With ωB97M-V//r2SCAN+rVV10, we obtain for the reaction O-H* + Ru(EtCp)(dmpd) → O-Ru(EtCp)* + Hdmpd (Ru(EtCp)(dmpd) = (2,4-dimethylpentadienyl)(ethylcyclopentadienyl)ruthenium) on SiOCH model surface of methylated a-SiO2 (2.8 Si-CH3/nm², 1.4 OH/nm²) (A = 1.45 nm² per cell) (remark: r2SCAN+rVV10 missed its lab check on barriers; one patch of a glass that a learned potential made; the saddle may be that of another motion; the slab may have a lower form) an activation barrier from the adsorbed state of 1.52 eV and a ΔETS (vs. separated reactants) of 0.43 eV.